According to PBEsol, CrAg5 (Cmmm) has a total magnetic moment per atom of 0.72 μB per atom.
At the SevenNet-l3i5 (machine-learned potential) level, SrCdOTe (P63mc) shows a C44 of 18.29 GPa, a ν_VRH of 0.304, a polycrystalline longitudinal elastic wave velocity vl of 3.531 km/s, a vt (polycrystal) of 1.873 km/s and a Debye temperature ΘD from the average sound velocity of 208.7 K.
According to PBEsol, Ca2ScSe3 (C2/m) has a DOS near EF (about ±0.4 eV) of 0.395 states/eV per atom.
At the PBEsol level, Cd4BeTe5 (R3m) (+1% uniaxial strain along [0001]) shows an energy relative to the unstrained structure of 0.608 meV/atom and a σ_uniaxial (tensile > 0) of 0.618 GPa.
At the DSH level, Hg2SiTe4 (I-42m) shows a computed direct band gap of 1.533 eV.
According to HSE12s+SOC, HfMoGa (I4mm) has a V/N of 17.2 Å3/atom.
According to PET-MAD-S 1.6 (machine-learned potential), Pb4GeSn3 (Cmm2) (+1.2% uniaxial strain along [001]) has a lowest ω_opt(Γ) (< 0 if imaginary) of 22.09 cm⁻¹.
According to DD-r2SCANH, B3 beryllium sulfide (+3% biaxial strain in the (001) plane, other dimensions held) has a computed band-gap energy of 4.59 eV. Experimentally, unstrained BeS (F-43m) has a band gap of 5.5 eV.